First-principles data

According to r2SCAN, CsLuSn2O6 [Cmcm] has an enthalpy of formation of -2.29 eV per atom. At the r2SCAN level, UBe16C9 [R-3m] (remark: the magnetic order is undecided) shows a net spin moment of 0.00 μ_B/atom. According to r2SCAN+rVV10, trilithium niobate (Li3NbO4) [Cmcm] has a net spin moment of 0.00 μ_B/atom. At the a learned potential, quasi-harmonic to first order, on a structure that the potential relaxed and DFT didn't level, Rh3In3Ge4 [Im-3m] shows a coefficient of linear thermal expansion parallel to c at 300 K (machine learning force field) of 10.4 ×10⁻⁶ K⁻¹.